Q: What does r2SCAN give for the lanthanum–aluminum complex (La_{Zr}–Al_{Hf}) in HfZrO₄ [Pc] (defect with net charge -2 in the polar orthorhombic polymorph, (001) planes occupied alternately by hafnium and zirconium) (remark: such values missed their lab check, which had only other elements)?
A: The initial-state Zr 3d BE shift vs. pristine bulk (one atom, 3.6 Å from defect center) is -0.57 eV and the initial-state Zr 3d BE shift vs. pristine bulk (one atom, 4.5 Å from defect center) is -0.27 eV.